Simulation summary

| crystal | functional | remark | result |
|---|---|---|---|
| Rh(CH<sub>2</sub>CHCCH<sub>2</sub>)* → Rh* + CH<sub>2</sub>CHCCH<sub>2</sub>* on the Rh(111) surface | optB88-vdW//rev-vdW-DF2 | the same calculation in rev-vdW-DF2 missed its lab check; the saddle has no imaginary mode on a rigid slab | E<sub>TS</sub> − E<sub>IS</sub>, with the adsorbed reactant as initial state 0.33 eV |
| dissociation of adsorbed CH<sub>3</sub>CH<sub>2</sub>CH<sub>2</sub> into adsorbed CH<sub>3</sub>CHCH<sub>2</sub> and H on the Al/Ir-terminated IrAl(110) surface | rev-vdW-DF2 | - | transition-state C–H bond length for the bond being broken 1.58 Å; rigid-slab imaginary frequency at the first-order saddle point, given as a positive number 737 1/cm; net Bader charge of the adsorbate at the transition state -0.17 e; ZPVE correction to the forward barrier height -0.11 eV |